First-principles data

AlBa2InSe5 [Cmc21, #36] by r²SCAN+rVV10 shifted to the HSE06 gap => RI at 589 nm (along a) 2.74, n (E ∥ b, λ = 589 nm) 2.66, index of refraction along c at a wavelength of 589 nm 2.71
C2H8Br2N2Zn [Ima2, #46] by r²SCAN+rVV10 shifted to the HSE06 gap => RI at 589 nm (along a) 1.73, n (E ∥ b, λ = 589 nm) 1.79, index of refraction along c at a wavelength of 589 nm 1.76
Na2PmAcTe4 [P2/m] by r²SCAN+rVV10 shifted to the HSE06 gap => index of refraction for 589 nm light polarized perpendicular to the bc-plane 2.74, index of refraction along c at a wavelength of 589 nm 2.95, n (E ∥ b, λ = 589 nm) 2.96
Mg14MnTiO16 [Pmmm] by r²SCAN+U shifted to the HSE06 gap => RI at 589 nm (along a) 1.82, n (E ∥ b, λ = 589 nm) 1.87, index of refraction along c at a wavelength of 589 nm 1.79
Ga16S31Sr8 [P1, #1] by r²SCAN shifted to the HSE06 gap => refractive index n for 589 nm light polarised normal to (001) 2.25, n(589 nm) at 8° from the b axis 2.36, n (λ = 589 nm, E at 37° to a) 2.47
CsF6IrNi [Imma, #74] by r²SCAN+U shifted to the HSE06 gap => RI at 589 nm (along a) 1.63, n (E ∥ b, λ = 589 nm) 1.68, index of refraction along c at a wavelength of 589 nm 1.62
BiBr6Ir [C2, #5] by r²SCAN+rVV10 shifted to the HSE06 gap => refractive index (589 nm, nearly ⊥ ab plane) 2.31, n (E ∥ b, λ = 589 nm) 2.42, n (λ = 589 nm, E at 4° to a) 2.43
Ag2AsO6V [P-1, #2] by r²SCAN shifted to the HSE06 gap => n (λ = 589 nm, E at 30° to a) 2.14, n(589 nm) at 32° from the b axis 2.23, refractive index (589 nm, nearly ⊥ ab plane) 2.37